{"formula": "vacancy of W in free-standing monolayer WS2 (2H) under 2% biaxial compression", "xc": "rev-vdW-DF2", "remark": "a further charge may be stable", "q at E_F = E_VBM + E_g/2 [e]": 0.00}